DFT results

With r²SCAN+U, we obtain for Rb2PuTa2O7 [I4/mmm] an imaginary part of the interband dielectric function at 0.5 eV of 3.1, an imaginary part of the interband dielectric function at 0.75 eV of 3.1, an imaginary part of the interband dielectric function at 1 eV of 1.4, an imaginary part of the interband dielectric function at 1.25 eV of 0.93, an imaginary part of the interband dielectric function at 1.5 eV of 0.48 and an imaginary part of the interband dielectric function at 2 eV of 0.37. With r²SCAN, we obtain for WFe₄Ir [F-43m] an imaginary part of the interband dielectric function at 0.5 eV of 113, an imaginary part of the interband dielectric function at 0.75 eV of 82, an imaginary part of the interband dielectric function at 1 eV of 39, an imaginary part of the interband dielectric function at 1.25 eV of 33, an imaginary part of the interband dielectric function at 1.5 eV of 34 and an imaginary part of the interband dielectric function at 2 eV of 40.